Computed values

Calculations on C11H8O3 [C2/c] with r2SCAN+rVV10 shifted to the HSE06 gap yield a refractive index at long wavelengths of 1.73, an electronic permittivity of 3.01, a refractive index at 589 nm of 1.78, a birefringence at long wavelengths of 0.128, a birefringence at 589 nm of 0.170 and a Abbe number of 21.

Calculations on Ba20Ru11IrO48 [Pm] with r2SCAN shifted to the HSE06 gap yield a refractive index at long wavelengths of 2.29, an electronic permittivity of 5.23, a refractive index at 589 nm of 2.54, a birefringence at long wavelengths of 0.268, a birefringence at 589 nm of 0.507 and an onset of direct absorption at 1 per μm of 1.73 eV.

Calculations on FrBaTaS4 [P21/m] with r2SCAN+rVV10 shifted to the HSE06 gap yield a refractive index at long wavelengths of 2.14, an electronic permittivity of 4.57, a refractive index at 589 nm of 2.24, a birefringence at long wavelengths of 0.063, a birefringence at 589 nm of 0.079 and a Abbe number of 15.

Calculations on Cu2HgSiTe2S2 [C2] with r2SCAN shifted to the HSE06 gap yield a refractive index at long wavelengths of 3.08, an electronic permittivity of 9.48, a refractive index at 589 nm of 3.46, a birefringence at long wavelengths of 0.082, a birefringence at 589 nm of 0.083 and an onset of direct absorption at 1 per μm of 1.12 eV.

With r2SCAN+rVV10 shifted to the HSE06 gap, we obtain for Li2PbGeBr6 [R3] a refractive index at long wavelengths of 2.14, an electronic permittivity of 4.60, a refractive index at 589 nm of 2.25, a birefringence at long wavelengths of 0.020, a birefringence at 589 nm of 0.025 and a Abbe number of 14.

Calculations on Tl3Ac2PuSe6 [C2/m] with r2SCAN+rVV10 shifted to the HSE06 gap yield a refractive index at long wavelengths of 2.47, an electronic permittivity of 6.10, a refractive index at 589 nm of 2.61, a birefringence at long wavelengths of 0.033, a birefringence at 589 nm of 0.055 and an onset of direct absorption at 1 per μm of 2.91 eV.

With r2SCAN+U+rVV10 shifted to the HSE06 gap, we obtain for (NH4)2MnCl4·2H2O [I-42m] a refractive index at long wavelengths of 1.67, an electronic permittivity of 2.79, a refractive index at 589 nm of 1.69, a birefringence at long wavelengths of 0.037, a birefringence at 589 nm of 0.040 and a Abbe number of 49. When (NH4)2MnCl4(H2O)2 (phase not stated) is measured, the refractive index is 1.607 (at 589 nm, least principal value).

Calculations on Sc2ZrMoO8 [Cmmm] with r2SCAN shifted to the HSE06 gap yield a refractive index at long wavelengths of 2.28, an electronic permittivity of 5.18, a refractive index at 589 nm of 2.38, a birefringence at long wavelengths of 0.230, a birefringence at 589 nm of 0.268 and a Abbe number of 15.